{"compound": "cubic SrHfO3", "space_group": "Pm-3m", "method": "HSE03", "theoretical band-gap energy [eV]": 5.04, "observed": "band gap 6.1 eV (cubic perovskite)"}
{"compound": "Pd2PtSeS5", "system": "2D form", "method": "HSE06 hybrid DFT", "theoretical band-gap energy [eV]": 1.98}
{"compound": "diamond (carbon)", "system": "(1 1 0) slab, 8.8 Å film, hydrogen-capped", "method": "HSE06 hybrid DFT", "theoretical band-gap energy [eV]": 2.83, "observed": "bulk C (diamond, Fd-3m): band gap 5.45 eV (298 K)"}
{"compound": "ordered Mg0.25Cd0.5Zn0.25S", "space_group": "P3m1, no. 156", "system": "(11-20) slab, 10.0 Å film", "method": "HSE06 hybrid DFT", "theoretical band-gap energy [eV]": 3.20}
{"compound": "HfTiO4", "space_group": "P2/c", "method": "r²SCAN+D3(BJ)-ATM", "theoretical band-gap energy [eV]": 3.56, "observed": "HfTiO4 (orthorhombic, Pbcn): optical gap 3.42 eV (film, annealed, indirect allowed transition, XPS Hf:Ti 0.38:0.62, optical absorption)"}
{"compound": "LuTlPI", "space_group": "R3m, no. 160", "system": "2D form, 3 layers", "method": "optB88-vdW", "theoretical band-gap energy [eV]": 0.65}
{"compound": "hexagonal Laves phase zirconium dialuminide", "method": "MS2", "theoretical band-gap energy [eV]": 0.00, "observed": "band gap 0 eV (a metal, no gap)"}
{"compound": "Ti2HfCN2", "space_group": "I4/mmm, no. 139", "system": "(1 1 0) slab, 8.8 Å film", "method": "r2SCAN meta-GGA", "theoretical band-gap energy [eV]": 0.00}
{"compound": "monoclinic sodium azide", "system": "(1 0 0) slab, 17.7 Å film", "method": "optB86b-vdW", "theoretical band-gap energy [eV]": 4.02}
{"compound": "GaAl2As3", "space_group": "Imm2, no. 44", "method": "HSE06 hybrid DFT", "theoretical band-gap energy [eV]": 2.11}
{"compound": "Zn6Te2SSe3", "space_group": "C2", "method": "PBE+D3", "theoretical band-gap energy [eV]": 1.14}
{"compound": "ordered Hf0.5Zr0.5O2", "space_group": "P2_1/c, no. 14", "system": "(0 0 1) slab, 5.4 Å film", "method": "HSE03", "theoretical band-gap energy [eV]": 4.81}
{"compound": "Ta2O5 (tantalum(V) oxide)", "space_group": "Cmmm, no. 65", "system": "(0 1 0) slab, 12.9 Å film", "method": "PBE0@PBE", "theoretical band-gap energy [eV]": 3.48, "observed": "bulk Ta2O5 (phase not stated): band gap 3.9 eV"}
{"compound": "ordered Ga0.5Al0.5As", "space_group": "Pmn2_1, no. 31", "system": "(1 0 0) slab, 6.1 Å film", "method": "DFT-LDA", "theoretical band-gap energy [eV]": 0.91}
{"compound": "ordered Ga0.2Al0.8P", "space_group": "R3m, no. 160", "system": "(11-20) slab, 5.8 Å film", "method": "HSE03", "theoretical band-gap energy [eV]": 0.88}
{"compound": "NbB2 (niobium diboride)", "system": "film, in (11-20) orientation,, about 9 Å thick, with Ta for the outermost Nb", "method": "DFT (PBE)", "theoretical band-gap energy [eV]": 0.00}
{"compound": "Mg4ZnCdO6", "space_group": "Pm, no. 6", "method": "PBE0@PBE", "theoretical band-gap energy [eV]": 4.77}
{"compound": "TiSe", "space_group": "P63/mmc", "system": "(10-10) surface, 5.8 Å film", "method": "DFT-LDA", "theoretical band-gap energy [eV]": 0.00}
{"compound": "zinc-blende gallium bismide", "system": "(1 1 0) slab, 13.4 Å film", "method": "r2SCAN meta-GGA", "remark": "doubtful: so small a gap may close between the k-points", "theoretical band-gap energy [eV]": 0.05}
{"compound": "CaMg2", "system": "film, in (10-10) orientation,, about 11 Å thick, with Y for the outermost Ca", "method": "DFT (PBE)", "theoretical band-gap energy [eV]": 0.00}
{"compound": "ordered AlP0.2Sb0.8", "space_group": "Imm2, no. 44", "method": "PBE+D3", "theoretical band-gap energy [eV]": 0.74}
{"compound": "alpha-quartz germanium oxide", "space_group": "P3_121, no. 152", "system": "(0001) slab, 7.7 Å film", "method": "PBE0@PBE", "theoretical band-gap energy [eV]": 5.10, "observed": "bulk GeO2 (hexagonal, quartz type, P3121): band gap 6.6 eV"}
{"compound": "W6CoIr", "space_group": "Pm-3, no. 200", "method": "DFT-LDA", "theoretical band-gap energy [eV]": 0.00}
{"compound": "Li3Bi", "system": "(0001) film, about 8 Å thick, with K for the outermost Li", "method": "HSE03", "theoretical band-gap energy [eV]": 0.00}